{"formula": "ruthenium", "sg": "#194", "case": "substitutional Mn-Mn pair on Ru sites, supercell of 96 sites, antiferromagnetically aligned pair, relaxed distance 2.67 Å, unrelaxed 2.65 Å, 4 shared host neighbours", "xc": "DFT-r2SCAN", "remark": "not checked against measurements; the functionals find different magnetic states; this functional magnetizes the host in some of these cells, perhaps spuriously", "energy cost of switching to parallel (ferromagnetic) alignment of the moments [eV]": 0.153}